Simulation summary

Within HSE06, WNi2 (Immm) (in the WPt2 lattice) is found to have a near-Fermi-level density of states (DOS, window half-width ≈ 0.2 eV) of 0.501 states/eV per atom and an average band velocity magnitude at EF of 5.386 10⁵ m/s.